Computed values

compound  symmetry  system  method  result  experiment
hexagonal ReB2  P63/mmc  -  r2SCAN  ρ_calc 12.68 g/cm3; energy relative to competing phases -91 meV per atom; cohesive energy per atom 7.03 eV per atom; DOS(EF) 0.20 per eV per atom  density = 12.68 g/cm³ (hexagonal, theoretical density from lattice)
Hf3Co2Zn3  Cmcm  -  r2SCAN  ρ_calc 10.98 g/cm3; energy relative to competing phases 181 meV per atom; cohesive energy per atom 4.27 eV per atom; DOS(EF) 0.63 per eV per atom  -
MgZnS2  Pna21  -  r2SCAN  ρ_calc 3.02 g/cm3; energy relative to competing phases 23 meV per atom; cohesive energy per atom 3.58 eV per atom  -
ZrNi4Ag  F-43m  -  r2SCAN  ρ_calc 9.24 g/cm3; cohesive energy per atom 4.85 eV per atom; DOS(EF) 0.611 per eV per atom  -
TbAlGe2O7  P21/c  -  r²SCAN+rVV10  ρ_calc 5.77 g/cm3; energy relative to competing phases 21 meV per atom  -
AlZr3N2  P63/mmc  -  r²SCAN+rVV10  ρ_calc 6.14 g/cm3; energy relative to competing phases 48 meV per atom; cohesive energy per atom 6.71 eV per atom; DOS(EF) 0.38 per eV per atom  -
Mo5Te2Se6  Cmce  -  r²SCAN+D4  ρ_calc 7.12 g/cm3; DOS(EF) 0.345 per eV per atom  -
Ni3InN  Pm-3m  -  r2SCAN  ρ_calc 8.96 g/cm3; energy relative to competing phases -37 meV per atom; cohesive energy per atom 4.37 eV per atom; DOS(EF) 0.30 per eV per atom  -
SrIn  Fdd2  -  r2SCAN  ρ_calc 4.88 g/cm3; energy relative to competing phases -29 meV per atom; cohesive energy per atom 2.66 eV per atom; DOS(EF) 0.16 per eV per atom  -
K2MgTe2  Ibam  treated as non-magnetic  r2SCAN  ρ_calc 3.14 g/cm3; cohesive energy per atom 2.84 eV per atom  -
Cu8Sn3MoSe4S8  Cm  -  r²SCANh  ρ_calc 5.13 g/cm3; energy relative to competing phases 63 meV per atom  -
Cu2HgSnTeS3  Cm  -  r2SCAN  ρ_calc 5.95 g/cm3; energy relative to competing phases 70 meV per atom; cohesive energy per atom 3.14 eV per atom  -